Calculated properties

Compound & System & Theory & Remark & Difference in electron barrier height averaged over both contacts (upward minus downward polarisation) [eV] \\
\hline
short-circuited Mo(110)/Hf$_{0.5}$Zr$_{0.5}$O$_2$(001)/Mo(110) capacitor with a polar Pca2_1 film & 8 cation planes thick, ordered alloy, bcc Mo strained to fit the film, abrupt single-domain model, polarization counted from cubic fluorite, with Mo in place of all the outermost cations and 1 O added for each outermost cation at its top interface & RPBE on r2SCAN+rVV10 geometries & not checked against measurements; sensitive to spin & -0.05 \\